| Formula | Symmetry | Case | Method | Remark | Result | experimental value |
|---|---|---|---|---|---|---|
| GaAlP2(11-20) surface | P3m1, #156 | 5.8 Å film | rSCAN | - | electron affinity 4.57 eV | - |
| InAlO3 | R32 | neutral O interstitial, 40-atom cell | HSE06@PBE | - | computed widest gap near the Fermi level 4.140 eV; computed gap between filled and empty levels 4.140 eV | - |
| WNbO4(010) surface | Cmmm, #65 | 3.5 Å film | PBEsol | - | surface energy 1.45 J/m2 | - |
| SnGe3Si12 | P1, #1 | neutral Ge-on-Si antisite defect (site 5 of 12), 32-atom cell, from the pure elements | r²SCAN+SOC | doubtful: it includes the strain energy of another functional's geometry | formation energy -0.01 eV | - |
| magnesium germanium nitride(11-20) surface | P3m1, #156 | 9.6 Å film | HSE06@PBE | - | ionization potential 5.73 eV | - |
| TiVCN | R3m, #160 | neutral C vacancy defect, 28-atom cell | PBE | - | density of states within about 0.4 eV of the Fermi level 0.486 states/eV per atom | - |
| Ge4STe3 | Cm, #8 | Br-for-S substitution, 1 in 4 | PBE | - | computed widest gap near the Fermi level 0.407 eV; computed gap between filled and empty levels 0.000 eV | - |
| CaF2-type nickel disilicide(111) surface | - | 9.4 Å film | WC | doubtful: it includes the strain energy of another functional's geometry | surface energy 1.18 J/m2 | - |
| HfMoN2O2(110) surface | C2/m, #12 | 11.2 Å film | PBE0@PBE | - | ionization potential 7.05 eV | - |
| rock-salt titanium(IV) carbide(001) surface | - | 6.4 Å film | r²SCAN+rVV10 | doubtful: it includes the strain energy of another functional's geometry | surface energy 2.11 J/m2 | TiC (Fm-3m): mean surface energy 1.19 J/m² (polycrystal) |
| TaWMo2Se8 | P-6m2, #187 | Sb-for-Mo substitution, 16.7% Sb | PBE+rVV10L | - | density of states within about 0.4 eV of the Fermi level 0.289 states/eV per atom | - |
| MgHgSi2S6 | R3, #146 | - | PBEsol | - | hole mass (harmonic mean over directions) 0.570 m_e | - |